Computed values

According to DFT-r2SCAN, Au₂Tm (I4/mmm, no. 139) has a formation energy of -0.96 eV/atom. According to DFT-r2SCAN, Al₇Be₂C (P3̄m1, no. 164) has a formation energy of 0.04 eV/atom. At the r2SCAN+rVV10 level, lead(II) carbonate (PbCO₃) (R3m, no. 160) shows a formation energy of -1.52 eV/atom. In the lab, PbCO3 (cerussite, Pnma) shows a formation enthalpy of -699.2 kJ/mol (298.15 K). At the DFT-PBEsol level, BePt (P4/mmm, no. 123) shows a formation energy of -0.77 eV/atom. According to DFT-r2SCAN, Zr₂CaSe₄ (P2/m, no. 10) has a formation energy of -1.75 eV/atom. At the DFT-r2SCAN level, Y3Co (Pnma) shows a formation energy of -0.03 eV/atom. According to r2SCAN+rVV10, Cu₄KP₂ (Cmmm, no. 65) has a formation energy of -0.22 eV/atom. At the DFT-r2SCAN level, RuFeTcTa (F4̄3m, no. 216) shows a formation energy of -0.20 eV/atom. According to DFT-r2SCAN, barium magnesium rhenium oxide (Ba₂MgReO₆) (Fm3̄m, no. 225) has a formation energy of -2.71 eV/atom. At the r2SCAN+rVV10 level, LuLiTe₂ (P3m1, no. 156) shows a formation energy of -1.42 eV/atom. At the r2SCAN+rVV10 level, Zn₂TeSe (I4̄2d, no. 122) shows a formation energy of -0.67 eV/atom. According to r2SCAN+rVV10, P₄O₇S (Pmn2₁, no. 31) has a formation energy of -1.72 eV/atom.